Simulation summary

Q: What does r²SCAN give for Ga₅CoYb (P4/mmm)?
A: The root-mean-square displacement of Yb along one axis at 298 K is 0.066 angstrom, the root-mean-square displacement of Co along one axis at 298 K is 0.071 angstrom and the root-mean-square displacement of Ga along one axis at 298 K is 0.089 angstrom.